{"formula": "Pb2CsI5", "sg": "I4/mcm", "xc": "PBE", "atomic volume [Å³/atom]": 44}
{"formula": "RhPSe", "sg": "P213", "xc": "r²SCAN+rVV10", "net magnetic moment μ [μB/atom]": 0.0}
{"formula": "C15 Al2Ce", "experiment": "density 4.924 g/cm³ (X-ray density)", "xc": "PBE", "mass density [g cm⁻³]": 5.11, "signed distance to the hull of all other phases (positive above) [meV/atom]": -74, "crystal binding energy relative to isolated atoms [eV atom⁻¹]": 4.20, "density of states at the Fermi level [per eV per atom]": 2.08}
{"formula": "ReRaO3", "sg": "Pm-3m", "xc": "r²SCAN linear response", "magnon bandwidth from linear-response theory [meV]": 332, "linear-response Curie–Weiss temperature ΘCW [K]": -1073, "magnon velocity from linear response [km s⁻¹]": 118.1}
{"formula": "PdCo4Sc", "sg": "P-6m2", "xc": "r²SCAN", "net magnetic moment μ [μB/atom]": 1.1}
{"formula": "VPb2F6", "sg": "Fm-3m", "xc": "r²SCAN", "remark": "the magnetic order is undecided", "net magnetic moment μ [μB/atom]": 0.0}
{"formula": "Ru7Lu4Ge6", "sg": "Im-3m", "xc": "PBE", "net magnetic moment μ [μB/atom]": 0.0}
{"formula": "SnCoLi2S4", "sg": "Pc", "experiment": "band gap 2.42 eV (monoclinic)", "xc": "r²SCAN", "computed energy gap [eV]": 1.5}
{"formula": "Be4MnSc", "sg": "F-43m", "xc": "r²SCAN", "ΔEf [eV atom⁻¹]": -0.2}
{"formula": "Ba7O2H7Cl3", "sg": "R3m", "xc": "r²SCAN+rVV10", "mass density [g cm⁻³]": 4.24, "signed distance to the hull of all other phases (positive above) [meV/atom]": 51, "crystal binding energy relative to isolated atoms [eV atom⁻¹]": 3.85}
{"formula": "VB3O6", "sg": "P-1", "xc": "r²SCAN+U", "energetic preference for ferromagnetism over the lowest-lying alternative ordering [meV per magnetic atom]": -102}
{"formula": "FeMnAc2O6", "sg": "P-1", "xc": "HSE06", "atomic volume [Å³/atom]": 13}